Simulation summary

At the mBEEF level, B₄NP₂As (P3m1) shows an electron effective mass m* of 0.28 m_0.
At the LAK level, Li₂AgF₃ (P3̄m1) (at 6 GPa) shows an electron effective mass m* of 1.18 m_0.
At the r²SCAN level, Cd₂ZnWO₆ (P2₁/c) (+1.5% shear strain between [001] and [010]) shows an electron effective mass m* of 0.78 m_0.
At the HSE level, SrSiOSe₂ (P2₁2₁2₁) shows an electron effective mass m* of 0.38 m_0.
According to rev-vdW-DF2, SeO3 (P-421c) has an electron effective mass m* of 0.66 m_0.
At the TASK level, GeBi₂Sb₂Te₇ (P3̄m1) (remark: doubtful: the result may have an error that comes from the set-up or the analysis) shows an electron effective mass m* of 0.28 m_0.
At the rev-vdW-DF2 level, Mo₂O₂ICl₇ (P1) (at 2 GPa) shows an electron effective mass m* of 1.18 m_0.
At the rev-vdW-DF2 level, Hf₄SnS₉Se (P3m1) (at 4 GPa) (remark: doubtful: the gap is so narrow that the bands may be inverted) shows an electron effective mass m* of 0.48 m_0.
According to HSE, Rb₂AgRhCl₆ (Fm3̄m) has an electron effective mass m* of 0.43 m_0.
According to GGA-PBEsol, GaSc4N5 (R-3m) (remark: doubtful: the gap is so narrow that the bands may be inverted) has an electron effective mass m* of 0.29 m_0.
According to HLE17, orthorhombic barium indium oxide (+1% biaxial strain in the (001) plane) has an electron effective mass m* of 0.30 m_0.
According to rVV10, C₁₃H₁₀N₄O₅ (C2) (at 0.5 GPa) (remark: doubtful: the k-points may have missed a band edge, or a crossing of bands) has an electron effective mass m* of 3.82 m_0.
According to GGA-PBEsol, FePSe (P2₁/c) (+1.5% uniaxial strain along [001]) (remark: doubtful: the gap is so narrow that the bands may be inverted) has an electron effective mass m* of 2.02 m_0.
According to r²SCAN+rVV10, Ag₃TeO₃F₃ (R3) has an electron effective mass m* of 0.25 m_0.
At the AK13 level, LiCu₂InTiSe₄ (P4̄2m) shows an electron effective mass m* of 3.28 m_0.
According to DFT-LDA, BaAlBO3F2 (P63/m) has an electron effective mass m* of 0.45 m_0.